Calculated properties

| crystal | space group | theory | remark | formation energy referenced to the Cmmm phases of Sr3CaO4 and Sr3CaS4 [meV per atom] |
|---|---|---|---|---|
| orthorhombic CaSr3S2O2 | Cmmm | MACE-MPA-0+D3(BJ) (machine-learned potential) | doubtful: the cell and its end members may not have kept one structure | 246.3 |
| Sr3CaSO3 | Amm2 | PBEsol | doubtful: the cell and its end members may not have kept one structure | 114.5 |